{"formula": "Rb₂SiH₆", "sg": "Fm-3m", "xc": "r²SCAN", "E_form [eV/atom]": -0.26}
{"formula": "Cs₂Cu₂TiSe₄", "sg": "P4₂/mcm", "xc": "r²SCAN", "E_form [eV/atom]": -1.14}
{"formula": "KNiO₂", "sg": "P4₁2₁2", "xc": "r2SCAN+U", "theoretical density [g/cc]": 3.54}
{"formula": "Pd₄SnSb₁₂", "sg": "Im-3", "xc": "r²SCAN", "theoretical density [g/cc]": 7.68, "decomposition energy ΔEd (compound minus competing phases) [meV per atom]": 70, "atomization energy per atom [eV/atom]": 3.13, "electronic density of states at the Fermi level N(EF) [per eV per atom]": 0.47}